DFT results

Formula	Space group	System	Theory	Remark	Result
trigonal LiNbO3	-	-1% uniaxial strain along [1-100]	r²SCAN	-	hole mass (harmonic mean over directions) 1.907 m_e; energy relative to the unstrained cell 0.593 meV/atom; uniaxial stress, positive in tension -1.814 GPa
β-Sn3N4	-	-	r²SCAN	doubtful	hole mass (harmonic mean over directions) 2.409 m_e
Sc2Ge2Se5	P-3m1	-	LDA	-	hole mass (harmonic mean over directions) 0.665 m_e; shear modulus (Hill average) 25.56 GPa; Young's modulus (Hill average) 64.57 GPa; elastic constant C11 109.7 GPa; elastic constant C12 28.75 GPa
BeCd2HgTe4	Pm	+1.5% biaxial strain in the (010) plane	PBE	-	hole mass (harmonic mean over directions) 0.128 m_e; energy relative to the unstrained cell 3.107 meV/atom; mean in-plane stress, positive in tension 1.074 GPa
Ca2ZrSnO6	R3m	on the lattice of Pb2ZrSnO6	PBEsol	-	hole mass (harmonic mean over directions) 1.460 m_e
SnGe3O8	C2/m	-	LDA	-	hole mass (harmonic mean over directions) 1.297 m_e
PbCl2	P42/mnm	-	LDA	-	hole mass (harmonic mean over directions) 1.242 m_e
AlBN2	Pmm2	at 1 GPa	LDA	doubtful	hole mass (harmonic mean over directions) 2.105 m_e
WO3	P1	-2.25% biaxial strain in the (001) plane, other dimensions held	BLYP	doubtful	hole mass (harmonic mean over directions) 3.457 m_e
Sr2HfSiO6	P4/mmm	at 5 GPa	BLYP	doubtful	hole mass (harmonic mean over directions) 1.374 m_e
Sr4ZrTi3O12	Pmmm	+1% biaxial strain in the (010) plane	r²SCAN	doubtful	hole mass (harmonic mean over directions) 1.274 m_e
Sc2Te3	-	two-dimensional structure, -2% uniaxial strain along a shortest lattice vector	PBE	-	hole mass (harmonic mean over directions) 0.164 m_e; energy relative to the unstrained cell 2.501 meV/atom; uniaxial stress, positive in tension -1.321 N/m
Cs2HfF6	P-3m1	-	LDA	doubtful	hole mass (harmonic mean over directions) 2.268 m_e
InI	Pm-3m	-	r²SCAN	-	hole mass (harmonic mean over directions) 0.278 m_e; shear modulus (Hill average) 6.97 GPa; Young's modulus (Hill average) 18.71 GPa; elastic constant C11 34.38 GPa; elastic constant C12 12.39 GPa
BePbSSe	R3m	-	PBEsol	doubtful	hole mass (harmonic mean over directions) 0.421 m_e
In2Ga2AlN5	Imm2	-	PBE	-	hole mass (harmonic mean over directions) 0.287 m_e